r²SCAN gives Be1 Cd3 S2 Se2 (R3m) (ε$_{biax}$ = +0.5% in the (10$\bar{1}$0) plane) a calculated band gap of 1.29 eV.

r2SCAN+rVV10 predicts that I3 Pb1 Rb1 (I4/mcm) (in the unit cell of CsPbI$_3$) has a calculated band gap of 1.94 eV.

HSE06 predicts that Ga3 Ir2 Ti3 (P$\bar{6}$2m) (in the unit cell of Ti$_3$Co$_2$Ga$_3$) has a calculated band gap of 0.00 eV.

LDA predicts that Bi1 O6 Sc1 Zn2 (R3) has a calculated band gap of 1.30 eV.

GW (G₀W₀@PBEsol) gives B1 Ga1 In1 P3 (P3m1) (-2% strain applied along the [0001] axis) a calculated band gap of 0.65 eV.

r²SCAN predicts that F14 Nb1 Sr2 Ta1 (Pm) ((001) plane strained biaxially by +1.5%, remaining dimensions unchanged) has a calculated band gap of 5.42 eV.

WC gives MgYAu2Hg2 (P-3m1) a calculated band gap of 0.00 eV.

GW (G₀W₀@r2SCAN) predicts that O6 Sb2 Sn1 Sr1 (R3) (+3% strain applied along the [0001] axis) has a calculated band gap of 4.76 eV.